Computed values

Calculations on the Ge_Si defect in V₄C₂Si (Cmcm) (1 of 6 replaced) with r2SCAN+D3(BJ) yield a substitution energy of 0.48 eV.
With BEEF-vdW, we obtain for the Mo_Zr defect (11-fold site) in Zr₂Sn (P6₃/mmc) (1 of 24 replaced) a substitution energy of 1.63 eV.
With r2SCAN, we obtain for the F_N defect in Ca₄Pd₂N (I4/mmm) (1 of 5 replaced) a substitution energy of -4.27 eV.
With HSE06, we obtain for the Mg_In defect (site 2 of 2) in NaScIn₂Cl₆ (R3) (1 of 8 replaced) a substitution energy of 0.12 eV.
Calculations on Ta substituting for Zr in ZrPdSi (Pnma) (1 in 8) with HSE06 yield a substitution energy of 1.31 eV.
Calculations on the Cd_Si defect in Si₂N₂O (Cmc2₁) (1 of 16 replaced) with r2SCAN yield a substitution energy of 9.12 eV.
With PBEsol, we obtain for As substituting for Sn in Y2ZnSn (P-1) (1 in 8) a substitution energy of -1.00 eV.
Calculations on the Ag_Pd defect in Ti₂Pd₂Ni₂InAl (P-4m2) (1 of 8 replaced) with vdW-DF-cx (remark: doubtful: it includes the strain energy of another functional's geometry) yield a substitution energy of 1.36 eV.
With HSE06, we obtain for In substituting for Ga (site 2 of 2) in Ga2Al3BAs6 (Pm) (1 in 4) (remark: doubtful: it includes the strain energy of another functional's geometry) a substitution energy of 0.50 eV.
Calculations on the Ni_Cu defect in orthorhombic CuGeO₃ (Pmma) (1 of 6 replaced) with r2SCAN+rVV10 (remark: not the ground state) yield a substitution energy of -0.57 eV.
With LDA, we obtain for Rb substituting for K (site 1 of 2) in KTe (P-62m) (1 in 18) (remark: doubtful: it includes the strain energy of another functional's geometry) a substitution energy of 0.00 eV.
With PET-OMat-S+D3(BJ) (machine-learned potential), we obtain for a Lu dopant on a Sb site in rhombohedral antimony(III) telluride (1 in 14) a substitution energy of -2.91 eV.
Calculations on Cl substituting for Te in 2H-WTe2 (P63/mmc) (1 in 16) with rVV10 yield a substitution energy of -0.30 eV.
With rVV10, we obtain for the Hf_Sn defect in TiSnSe₄ (P-3m1) (1 of 8 replaced) a substitution energy of -2.55 eV.
Calculations on the Ga_Al defect (next to 11 Al and 1 Ge) in Al₈Ge (I4/mmm) (1 of 24 replaced) with PBEsol yield a substitution energy of 0.05 eV.
With PBEsol, we obtain for the As_Te defect in Y₄GeBi₂Te (P2/m) (1 of 4 replaced) a substitution energy of 0.07 eV.